First-principles data

PET-OMat-S (machine-learned potential) predicts that CsSnTe₃ (space group P1̄) has a cell volume per atom of 46.1 A^3/atom.